Crystal; Space group; Functional; 4d-projected electron count per Y site in the occupied bands; 6s-projected electron count per Bi site in the occupied bands; EF-referenced center of mass of the occupied Bi 6s partial DOS [eV]; 6p-projected electron count per Bi site in the occupied bands; EF-referenced center of mass of the occupied Bi 6p partial DOS [eV]; 5s-projected electron count per Sb site in the occupied bands
Y2BiSb; R-3m; r²SCAN+rVV10; 1.9; 1.6; -10.78; 3.9; -2.19; 1.5